Computed values

r2SCAN gives P substituting for N (next to 4 Sc and 2 Y) in Y2Sc5AlN8 [C2/m] (1 in 16) a cell parameter a of 10.22 angstrom, a b-axis length of 4.661 angstrom, a c of 9.395 angstrom, an average nearest-neighbor distance at the 6-coordinate dopant site of 2.483 angstrom and a relative change in mean atomic volume of 4.054 %.
TM predicts that I replacing S (I$_\text{S}$) (site 2 of 3) in monoclinic Ga$_{2}$S$_{3}$ [Cc, monoclinic] (site fraction 1/18) has a computed largest E$_{g}$ near the Fermi energy of 1.568 eV and a computed energy of the lowest unoccupied state relative to the highest occupied state of 0.000 eV. In the lab, undoped Ga2S3 (Cc) shows a band gap of 3.2 eV.
WC predicts that TaPt2 [Immm] has a density of states N(E) averaged over approximately E$_{F}$ ± 0.4 eV of 0.523 states/eV per atom.
PBEsol predicts that a (11-20) film of AgInSe2 (about 9 Å thick (on the ordered crystal's own axes), with S for the outermost Se) has a computed E$_{g}$^dir of 0.662 eV.